Calculated properties

An O atom (bonded to 2 Ga and 1 Zn; 2.45 Å from the defect) at an O vacancy holding one H (charge +1; as H on metal; the missing O was bonded to 2 Ga and 1 Zn; nearest metals Ga at 1.7 Å, Zn at 2.0 Å, Ga at 2.5 Å, Ga at 2.8 Å and Ga at 3.2 Å) in a-Ga-Zn-O (cation ratio Ga:Zn = 5:1) was studied in r2SCAN (remark: such values missed their lab check; a learned potential made the glass), where its ¹⁷O quadrupole coupling constant (C_Q) equals 6.51 MHz and its asymmetry parameter of the nuclear quadrupole interaction equals 0.20.